compound; space group; system; method; thermopower at 600 K for a doping level of 1e+18 cm⁻³ [μV/K]; thermopower at 600 K for a doping level of 1e+19 cm⁻³ [μV/K]; thermopower at 600 K for a doping level of 1e+20 cm⁻³ [μV/K]; thermopower at 600 K for a doping level of 1e+21 cm⁻³ [μV/K]
Al2GeO4; Ama2; n-type carriers; HSE06 with spin–orbit coupling; -648; -452; -267; -113